{"compound": "Nb-doped WS₂ (10^20.7 cm⁻³) grown at 1100 °C with an anion share of 0.5", "method": "r2SCAN", "log10 of the holes per cm³": 20.70, "acceptor level [eV]": 0.110, "supersaturation [eV]": 0.00297}
{"compound": "ZnTe with 10% CdTe, doped with 10^18.13 cm⁻³ P, grown at 750 °C with anion share 0.6 and 10^0 bar of hydrogen, annealed at 400 °C", "method": "HSE (33% exchange) defect energies with mass action", "log10 of the holes per cm³": 17.99, "log10 of the compensating charge per cm³": 12.43, "supersaturation [eV]": -0.114}